With hybrid DFT (HSE06), we obtain for the (110) surface of HfTiMoNi in P4mm (11.2 Å film) (remark: doubtful: it includes the strain energy of another functional's geometry) a surface energy of 2.21 J/m2. Calculations on the (11-20) facet of CsKCd2Sb2 in P-3m1 (4.8 Å slab) with TASK yield an electron affinity of 0.77 eV. With PET-OMat-S (machine-learned potential), we obtain for ordered Hf2Ge0.5Si0.5 in P4/mcc a volume of 19.1 Å³/atom. With optPBE-vdW, we obtain for a (001) film of MoPt6Ni5 (about 11 Å thick ({110} on the underlying tetragonal axes), with Fe for the outermost Ni) a density of states within about 0.2 eV of the Fermi level of 1.067 states/eV per atom, a spin polarisation near the Fermi level of -41.84 % and a largest spin moment on one atom of 2.997 μB.